{"formula": "clean Ru(0001)", "case": "reaction Hf(NMe2)4 → C8H23HfN4* + H* (by C-H scission; Hf(NMe2)4 = tetrakis(dimethylamido)hafnium) at a full inhibitor layer of 1,2,4-triazole (bound by triazole → C2H3N3*; 3.8 per nm²), less one molecule per cell,, surface cell area 1.57 nm²", "xc": "r2SCAN+rVV10", "remark": "not checked against measurements", "reaction energy before product desorption, relative to the separated reactants [eV]": -1.78}
{"formula": "the reaction H2O* → OH* + H* on Si/Ti-terminated C54-TiSi2(131) (axes a < b < c)", "xc": "optB88-vdW//rev-vdW-DF2", "remark": "not checked against measurements", "energy change of the surface reaction, each species adsorbed on its own [eV]": -0.69}
{"formula": "decomposition of adsorbed SiClI3 to adsorbed SiClI2 and adsorbed I on the silicon-terminated (10-11) face of hexagonal MoSi2", "xc": "rev-vdW-DF2", "remark": "not checked against measurements; the surface itself rearranges", "energy change of the surface reaction, each species adsorbed on its own [eV]": -1.45}
{"formula": "scission of surface-bound Al(C2H5)3Cl into surface-bound Al(C2H5)2Cl and C2H5 on the Al/Co termination of CoAl(110)", "xc": "optB88-vdW//rev-vdW-DF2", "remark": "this method puts whole depositions too far uphill", "energy change of the surface reaction, each species adsorbed on its own [eV]": -0.73}